Computed values

GGA-PBEsol gives the neutral Sc vacancy (11-fold site) in Sc$_{5}$Pd$_{2}$As (#69) (vs. pure elements, 32 atoms/cell) a formation energy of 2.29 eV. r2SCAN+SOC gives the neutral Ga vacancy (site 1 of 3) in Ba$_{2}$Zn$_{3}$Ga$_{4}$Sn (#115) (vs. pure elements, 30 atoms/cell) (remark: doubtful: it includes the strain energy of another functional's geometry) a formation energy of 1.00 eV. rev-vdW-DF2 predicts that the neutral Al vacancy in alpha2-Ti$_{3}$Al (in the aluminum-rich limit, using a cell of 24 atoms) (remark: doubtful: it includes the strain energy of another functional's geometry) has a formation energy of 3.86 eV. HSE gives the neutral Ge vacancy (site 2 of 6) in Sn$_{2}$SiGe$_{3}$ (#1) (vs. pure elements, 24 atoms/cell) (remark: doubtful: it includes the strain energy of another functional's geometry) a formation energy of 2.30 eV.